Calculated properties

When MgY₂O₄ (Cmce) is calculated with HSE06, the theoretical smallest direct gap is 5.750 eV.